r2SCAN meta-GGA gives O interstitial in an amorphous In-Ga mixed oxide (In:Ga = 1:2 by moles of metal) (net charge -1, bond distances: O-Ga 1.96 Å, O-In 2.14/2.31 Å) (remark: a learned potential made the glass) a Bader charge of that O of -1.00 e.

r2SCAN meta-GGA gives O interstitial in amorphous In-Ga-Zn-O (In:Ga:Zn = 1:3:6) (net charge -1, bond distances: O-Ga 1.88 Å, O-Zn 2.00/2.00 Å) (remark: a learned potential made the glass; a lower form of another sort isn't counted) a Bader charge of that O of -1.08 e.

r2SCAN meta-GGA predicts that interstitial O in amorphous InGaZnO4 (cooled at 3 K/ps) (charge -1, with O bonded to Zn at 2.01 Å, Ga at 2.02 Å, Ga at 2.15 Å, Zn at 2.17 Å) (remark: a learned potential made the glass) has a Bader charge of that O of -1.16 e.

r2SCAN meta-GGA gives O interstitial in amorphous In-Ga-Zn-O (In:Ga:Zn = 3:2:1) (charge -1, with O bonded to Ga at 1.83 Å, Zn at 1.95 Å, In at 2.21 Å) (remark: a learned potential made the glass) a Bader charge of that O of -1.28 e.